{"compound": "amorphous InGaZnO4 of low density (4.75 g/cm³)", "system": "In atom (neighbours O at 2.08, 2.10, 2.11, 2.12 and 2.27 Å; nearest metal Zn at 3.00 Å), defect-free, quenched sample 8", "method": "LAK ΔSCF on r2SCAN geometries", "remark": "not checked against measurements; a learned potential made the glass", "In 3d XPS binding energy shift vs. the mean over In atoms in the defect-free film [eV]": -0.13}
{"compound": "GaN:B (8.33 cat%), layered hexagonal structure with the layers fixed flat", "system": "Ga44B4N48 SQS supercell, one configuration, coherent with wurtzite (0001) at -3% biaxial strain", "method": "LDA", "remark": "not checked against measurements", "total energy relative to the wurtzite-structure film [meV per formula unit]": 580.7}
{"compound": "perovskite-phase BaSnO3", "system": "stress-free, space group Pm-3m", "method": "r2SCAN+rVV10", "remark": "not checked against measurements", "average Ba bond length [Å]": 2.914, "effective CN of Ba atoms": 12.0, "average Sn bond length [Å]": 2.060, "effective CN of Sn atoms": 6}
{"compound": "anatase TiO2 with 1 Be for Ti and 1 O vacancy in 16 formula units", "system": "lowest arrangement found, stress-free, space group P1", "method": "r2SCAN+rVV10", "remark": "not checked against measurements", "average Ti bond length [Å]": 1.932, "effective CN of Ti atoms": 5.7, "average Be bond length [Å]": 1.563, "effective CN of Be atoms": 3}
{"compound": "unimolecular gas-phase decomposition of RhH(CO)3 to RhH(CO)2 + CO", "method": "r2SCAN-D4//ωB97X-D3(BJ)", "remark": "not checked against measurements", "bond dissociation energy (BDE) at 0 K [eV]": 1.68}
{"compound": "(0001) face of alpha-quartz SiO2 bearing 9.7 geminal silanols per square nanometer", "system": "etch step (*O)SiF3 + Cl2(g) → *OCl + SiClF3(g) (Cl2 breaking the last Si-O back bond; once the site has reacted with 1 HF), periodic slab with a lateral area of 1.44 nm²", "method": "HSE06-D3(BJ)//r2SCAN+rVV10 with a CCSD(T) cluster correction", "remark": "r2SCAN+rVV10 missed its lab check on barriers; a lower path may exist", "E_a (from the adsorbed state) [eV]": 3.58, "transition-state energy relative to the separated reactants [eV]": 3.39, "backward barrier from the surface-bound products [eV]": 2.15, "overall activation energy (maximum energy rise from any state to any later state, desorption included) [eV]": 3.58}
{"compound": "tetragonal PbTiO3", "space_group": "P4mm, #99", "system": "Ta at the Pb position", "method": "r2SCAN with HSE06 band edges + a polaron self-interaction correction", "remark": "such peaks were too low in GaN", "photoluminescence peak energy for radiative recombination of a valence-band hole with the defect in charge state +2 [eV]": 1.99}
{"compound": "gas-phase EI fragmentation CFCl2I + e⁻ → [CFClI]⁺ + Cl + 2e⁻", "method": "r2SCAN-D4//ωB97X-D3(BJ)", "thermodynamic threshold energy at 0 K [eV]": 10.91}
{"compound": "perovskite SrHfO3 with 4 Ca for Sr in 8 formula units", "system": "one quasi-random cell, stress-free, space group Pm", "method": "r2SCAN+rVV10", "remark": "not checked against measurements", "effective CN of Ca atoms": 6.6, "maximum Ca displacement from the ideal position [Å]": 0.29, "average Hf bond length [Å]": 2.079, "minimum bond length around Hf [Å]": 2.059, "effective CN of Hf atoms": 6, "maximum Hf displacement from the ideal position [Å]": 0.04}
{"compound": "near-interface N-Ga3 dangling bond for SiO2 on GaN(1-100)", "system": "0.7 Å into the GaN from interface 2, total charge 0, reaction: N• + H2 → N-H + H", "method": "RPBE", "remark": "one path at one site in one model; not checked against measurements", "activation energy of the forward reaction [eV]": 0.32, "barrier height for the reverse reaction [eV]": 0.53, "reaction energy (negative = exothermic) [eV]": -0.21}
{"compound": "extra H atom at an interstitial site in an amorphous HfO2 stack between TaN(001) electrodes, O-enriched by 4.8 per nm²", "system": "embedded 3.2 Å in the electrode at interface 1, 8.0×10¹³ cm⁻²", "method": "LAK", "remark": "one site in one model; includes a wider rearrangement of the stack; not checked against measurements", "E_form (E_F = electrode Fermi level, μ referenced to molecular H2) [eV]": 0.47}
{"compound": "fcc Rh(100) with an O coverage of 4.3 atoms/nm², randomly deposited and annealed", "system": "ensemble average over 2 supercells, each 116 Å² in surface area", "method": "r²SCAN", "remark": "the samples are probably one ordered structure", "mean Rh-O nearest-neighbour distance for bonds between added atoms and the substrate [Å]": 2.04}
{"compound": "the C54 TiSi2(001) / rock-salt TiN(001) junction", "system": "listed from the bottom up, matched at 7:15 surface cells, strained by up to 1.5%, each crystal's close-packed rows turned from the last one's by 2°, with a the shortest axis and c the longest", "method": "r²SCAN", "remark": "an idealized interface; a lower structure may exist", "net QTAIM charge per unit area of the lower TiSi2 [e/nm²]": -0.2, "upper-TiN net Bader charge per unit area [e/nm²]": 0.2}
{"compound": "N adsorbed on fluorite-type AuAl2(110) (one atom per surface cell)", "system": "in-plane cell area 153 Å²", "method": "PBEsol + Boltzmann transport", "remark": "the same calculation in r2SCAN missed its lab check on pure metals; the bare face reconstructs in this cell; includes a change of the whole surface's reconstruction", "diffuse scattering fraction 1 - p (0 for specular scattering)": 0.654, "surface-scattering contribution to the resistivity–thickness product per surface, thick-film limit, averaged over current directions [μΩ cm nm]": 11.50, "surface-scattering contribution to the resistivity–thickness product per surface, thick-film limit, current along [1-10] [μΩ cm nm]": 11.85, "surface-scattering contribution to the resistivity–thickness product per surface, thick-film limit, current along [001] [μΩ cm nm]": 11.15, "per-defect diffuse scattering cross section [Å²]": 56.0, "Δ(ρt) relative to the clean surface, per defect per nm² [μΩ cm nm]": 9.85}
{"compound": "diamond cubic Si", "system": "complex of a H interstitial defect and a substitutional C dopant, μ_tot(q = +1) = 0 μB, μ_tot(q = 0) = 1 μB", "method": "DD-r2SCAN", "(+1/0) thermodynamic transition level above the valence band edge [eV]": 0.14, "donor ionization energy (+1/0) [eV]": 1.00}
{"compound": "hydroxylated monoclinic HfO2(-111), with 2.3 terminal OH and 2.3 bridging OH per nm²", "system": "Zr atom (bonded to 3 N and 5 C) of intact adsorbed ZrCp(NMe2)3, coverage 0.76 per nm²", "method": "HSE06 ΔSCF on r2SCAN+rVV10 geometries", "remark": "not checked against measurements; less sure for a transition metal in a compound", "core-level Zr 3d5/2 binding-energy shift (relative to Zr bonded to 3 N and 5 C in gaseous ZrCp(NMe2)3) [eV]": 0.73}
{"compound": "electron-impact cracking of C2HCl3 gas to CCl2⁺ + CHCl + 2e⁻", "system": "parent molecule: trichloroethylene", "method": "B2GP-PLYP-D3(BJ)//ωB97X-D3(BJ)", "remark": "this method's mean absolute error is over its lab check's limit; a ground state's spin is unsure", "thermodynamic threshold energy at 0 K [eV]": 14.93}
{"compound": "4H-SiC", "system": "diffusion of the As_Si-Va_Si complex, path: the lowest for long-range travel within one plane, charge -2", "method": "r²SCAN", "remark": "a rival form or path lies close; not checked against measurements", "ΔV_m (> 0 if the migration barrier rises under compression) [Å³]": -1.7}
{"compound": "hydrogenated amorphous silicon-carbon alloy (a-SiC:H) with 42 at.% H (model composition Si40C44H60)", "system": "one triplet O2 molecule, lowest-energy interstitial site of one cell, centre 2.24 Å from the nearest pristine host atom, shortest contact with the host O···H 2.42 Å", "method": "r2SCAN+rVV10", "remark": "not checked against measurements; the glass is a bond-switching model; the search can miss sites where the gas takes an electron or reacts", "solution energy (relative to the free gas, negative if bound) [eV]": -0.14, "zero-point correction to the dissolution energy [eV]": 0.03}
{"compound": "β-Si3N4", "system": "complex of a H interstitial defect and Ti at the Si position, charge 0, Cs symmetry, local vibrational mode: the highest of 3, mainly a stretch of N-H", "method": "PBEsol at r2SCAN's lattice", "ω_harm [cm-1]": 3201}
{"compound": "Wulff shape of non-polar orthorhombic (Pbcn) Hf0.5Zr0.5O2", "system": "with water at a chemical potential of -1.5 eV from a free molecule's energy at 0 K, built from the faces (001), (010), (011), (100), (101), (110), (111)", "method": "r2SCAN+rVV10", "remark": "not checked against measurements", "area share of the (110) faces [%]": 0.0, "area share of the (111) faces [%]": 79, "area share of the (010) faces [%]": 8, "area share of the (100) faces [%]": 5, "area share of the (001) faces [%]": 8, "area share of the (011) faces [%]": 0.0}
{"compound": "a-InGaZnO (In:Ga:Zn = 2:2:1)", "system": "O atom (bonded to 3 In and 1 Zn; 3.09 Å from the defect) at interstitial H (charge +1; as a hydroxyl; nearest metals Ga at 2.3 Å, Ga at 2.4 Å, Ga at 2.6 Å, Zn at 2.7 Å and In at 2.7 Å)", "method": "r²SCAN", "remark": "such values missed their lab check; a learned potential made the glass", "C_Q (e²qQ/h) of ¹⁷O [MHz]": 1.43, "quadrupolar asymmetry parameter η_Q": 0.53}
{"compound": "clean (110) facet of W", "system": "reaction Hf(NMe2)4 → C8H23HfN4* + H* (by C-H scission; Hf(NMe2)4 = tetrakis(dimethylamido)hafnium) at a full inhibitor layer of iodoethane (bound by EtI → C2H4* + I* + ½ H2; 2.7 per nm²), at a gas pressure of 10 Pa, in a 1.48 nm² simulation cell", "method": "transition-state theory on optB88-vdW//r2SCAN+rVV10", "remark": "not checked against measurements; the inhibitors move aside, over an unknown barrier; with estimated vibrations", "Arrhenius activation energy of the reaction from the adsorbed state at 250 °C [eV]": 0.98, "log10[k(250 °C)/s⁻¹] for the adsorbed precursor state reacting": -1.0, "common logarithm of the rate coefficient for the reverse process (per second) at 250 °C": 8.5, "log10 of the fraction of impinging molecules that react at 250 °C": -12.0}
{"compound": "loss of one H atom from adsorbed Ru(C2H5)F4 to the Ru(0001) surface, leaving Ru(C2H4)F4* and H*", "method": "harmonic transition-state theory on rev-vdW-DF2", "remark": "this method missed its lab check on barriers", "lg(k_fwd/s⁻¹) at 200 °C": 6.2, "lg(k_fwd/s⁻¹) at 300 °C": 7.3, "lg(k_fwd/s⁻¹) at 400 °C": 8.1, "base-10 logarithm of the per-site reverse rate constant in s⁻¹ at 300 °C and unit coverages": 4.5}